Computed values

* Mg30AlTiO32 in P4/mmm: HSE06 calculated Eg 0.58 eV
* Cu2Zn3Ga in C2/m: r2SCAN closest Cu–Ga contact distance 2.49 Å, closest Cu–Zn contact distance 2.49 Å, Zn–Zn nearest-neighbor distance 2.52 Å
* ZrSnSe2 in R-3m, No. 166: r²SCAN+rVV10 color coordinate L* 76, a* (CIELAB colour) -5, CIE 1976 b* coordinate 6, chroma (C*ab) 8
* HfPtSi in Pnma: r2SCAN solar absorptance at zero transmittance 49 %, T_lum (film thickness 10 nm) 21 %, width of the hyperbolic frequency range 0.00 eV, mean ε2 over 800–2500 nm (interband only, no Drude term) 22
* BaCu2SnS4 in C2, No. 5: r2SCAN heat of formation -0.94 eV per atom
* Sr3AuAl3Ge2 in P-62m, No. 189: r2SCAN interband ε2 at 3 eV 16, interband ε2 at 5 eV 4.4
* ReTc2N in P-6m2: r2SCAN ρλ product along the least favorable axis 10.8 ×10⁻¹⁶ Ω m²
* Ag3SnI2F6 in C2/m, No. 12: r2SCAN ρλ product along the least favorable axis 92.2 ×10⁻¹⁶ Ω m², spin polarization P of the electric current -16 %